Computed values

Formula; Symmetry; System; Functional; Mean outward shift of the defect site's first shell of neighbours [Å]; Largest shift of a host atom [Å]
rhodium arsenide (Rh2As); Fm-3m, cubic; neutral Rh on the As site, 24 atoms per supercell; DFT (r2SCAN); 0.064; 0.064